{"compound": "tetragonal Fr₂LuAgI₂Br₄", "space_group": "#139", "method": "B3PW91", "remark": "doubtful: it includes the strain energy of another functional's geometry", "energy relative to the composition-weighted average of Fr₂LuAgBr₆ and Fr₂LuAgI₆ in their Fm3̄m forms [meV per atom]": 3.732}